Formula; Symmetry; Case; Theory; ΔE_ads of OH [eV]
orthorhombic lanthanum iron oxide(1 0 1) surface; Pnma; -; r²SCAN; -0.59
La2FeO5; P21/c; (10-2) surface; r²SCAN; 0.74